r²SCAN+rVV10 run on lanthanum yttrium scandium selenide (La2YScSe6) [P2_1/c] finished: elastic stiffness C46 = 1.2 GPa
r2SCAN run on lanthanum rhodium iridium germanide (La2Rh3IrGe4) [P-4m2] finished: elastic stiffness C11 = 213 GPa, elastic stiffness C12 = 106 GPa, elastic stiffness C13 = 116 GPa, elastic stiffness C33 = 207 GPa, elastic stiffness C44 = 60.5 GPa, elastic stiffness C66 = 43.1 GPa
r²SCAN+rVV10 run on C4F9KO3S [P-1] finished: elastic stiffness C45 = 0.3 GPa, elastic stiffness C46 = 0.5 GPa, elastic stiffness C56 = 0.0 GPa
r2SCAN run on CoLaOP [P4/nmm] finished: elastic stiffness C11 = 222 GPa, elastic stiffness C12 = 52.2 GPa, elastic stiffness C13 = 74.4 GPa, elastic stiffness C33 = 141 GPa, elastic stiffness C44 = 49.5 GPa, elastic stiffness C66 = 73.0 GPa
r2SCAN run on Ni2Pt3 intermetallic [R-3m] finished: elastic stiffness C11 = 397 GPa, elastic stiffness C12 = 172 GPa, elastic stiffness C13 = 143 GPa, elastic stiffness C33 = 370 GPa, elastic stiffness C44 = 75.8 GPa, elastic stiffness C14 = -24.4 GPa
r²SCAN+rVV10 run on manganese titanium sulfide (Mn2TiS6) [C2/m] finished: elastic stiffness C11 = 42.2 GPa, elastic stiffness C12 = 18.4 GPa, elastic stiffness C13 = 42.3 GPa, elastic stiffness C22 = 148 GPa, elastic stiffness C23 = 18.2 GPa, elastic stiffness C33 = 65.9 GPa
r2SCAN run on Nb4SiSe8 [R3m] finished: elastic stiffness C11 = 127 GPa, elastic stiffness C12 = 46.4 GPa, elastic stiffness C13 = 39.2 GPa, elastic stiffness C33 = 127 GPa, elastic stiffness C44 = 38.4 GPa, elastic stiffness C14 = 2.5 GPa
r²SCAN+rVV10 run on Tb6NiBr10 [P-1] finished: elastic stiffness C45 = 2.9 GPa, elastic stiffness C46 = -1.7 GPa, elastic stiffness C56 = -0.5 GPa